First-principles data

1. geminal-silanol-terminated α-quartz SiO<sub>2</sub>(0001) (9.7 OH nm⁻²), etch step (*O)Si(OH)3 + H2O(g) + H2O(g) → *OH + H2O(g) + Si(OH)4(g) (H2O breaking the last Si-O back bond, with a second H2O as the proton's relay; once the site has reacted with 1 H2O), cell area 1.44 nm²: HSE06-D3(BJ)//r²SCAN+rVV10 with a CCSD(T) cluster correction (remark: r2SCAN+rVV10 missed its lab check on barriers; a higher saddle may lie on the way) intrinsic activation barrier (referenced to the adsorbed reactants) 2.43 eV, transition-state energy relative to the separated reactants 1.35 eV, backward barrier from the surface-bound products 2.23 eV
2. Si(100)-(2×1), with one Cl on each dimer atom, etch step (*Si)2(*SiCl)SnCl + Cl2(g) → (*Si)(*SiCl)SnCl2 + *SiCl (Cl2 breaking the Sn-Si back bond; Sn in place of the reacting Si atom), 1.18 nm² cell: rev-vdW-DF2//r²SCAN+rVV10 (remark: r2SCAN+rVV10 missed its lab check on barriers; a higher saddle may lie on the way; a lower path may exist) intrinsic activation barrier (referenced to the adsorbed reactants) 0.41 eV, transition-state energy relative to the separated reactants 0.20 eV, backward barrier 1.74 eV, overall activation barrier ΔE‡ (largest uphill difference between any state and a subsequent one) 0.44 eV
3. Si<sub>0.5</sub>Ge<sub>0.5</sub>(100)-(2×1), with one H on each dimer atom, etch step (*Si)2(*SiH)GeH + HCl(g) → (*Si)(*SiH)GeHCl + *SiH (HCl breaking the Ge-Si back bond), one Ge at the site coordinated before the step to H at 1.54 Å and Si at 2.40, 2.41 and 2.44 Å, 1.22 nm² simulation cell: HSE06-D3(BJ)//r²SCAN+rVV10 (remark: r2SCAN+rVV10 missed its lab check on barriers; a lower path may exist; one random arrangement of the alloy; other bonds change too) ΔE‡ relative to the adsorbed state 1.95 eV, transition-state energy relative to the separated reactants 1.71 eV, reverse barrier from an intermediate 0.50 eV, E<sub>a</sub>,overall (largest rise from any state to a later one) 1.95 eV
4. amorphous Al<sub>2</sub>O<sub>3</sub> at 7.2 OH per nm² with surface O-MoOCl<sub>3</sub>* formed via O-H* + MoOCl<sub>4</sub> → O-MoOCl<sub>3</sub>* + HCl, reaction MoOCl3* + H2 → MoHCl3(OH)*, surface cell area 1.11 nm²: optB88-vdW//r²SCAN+rVV10 (remark: not checked against measurements; one patch of a glass that a learned potential made; the slab has a lower form) ΔE‡ (from the adsorbed state) 2.04 eV, transition-state energy relative to the separated reactants 1.90 eV, ΔE<sub>r</sub> for forming the adsorbed products from the non-interacting reactants, with the surface annealed 0.52 eV